Calculated properties

With r2SCAN+rVV10, we obtain for the band of the antisymmetric C-H stretch of CH3 bonded to Al (4 modes per cell) at the reacting site after the step O-SiMe3* + AlMe3 → O-AlMe2* + SiMe4 (earlier: SiMe3(NMe2) binds at O-H and loses NMe2 as HNMe2) on α-cristobalite SiO₂(101) with a single-silanol density of 4.9 nm⁻² (supercell cross-section 1.6 nm²) (remark: the product may have lower forms) a bond length averaged over the stretching bonds of 1.097 Å and a Cartesian spring constant between the bonded atoms along the internuclear axis of 29.4 eV/Å². Calculations on the band of the symmetric C-H stretch of CH3 bonded to three Ru (3 modes per cell) at the reacting site after the step AlMe2* → AlMe* + Me* (earlier: AlMe3 monomer dissociates at its bond to Me) on adsorbate-free Ru(0001) (supercell cross-section 1.0 nm²) with DFT (PBEsol) (remark: one Me had left the Al atom beforehand, which the equation doesn't show; the product may have lower forms) yield a bond length averaged over the stretching bonds of 1.134 Å. With r2SCAN+rVV10, we obtain for the band of the Si-N stretch of NH2 bonded to Si (2 modes per cell) at the reacting site after the step N-H* + HfCl4 → N-HfCl3* + HCl on silicon (100)-(2×1) surface with one NH₂ group and one hydrogen atom per dimer and the groups lined up on one side of the row (supercell cross-section 1.2 nm²) (remark: the product may have lower forms) a bond length averaged over the stretching bonds of 1.745 Å and a Cartesian spring constant between the bonded atoms along the internuclear axis of 19.8 eV/Å².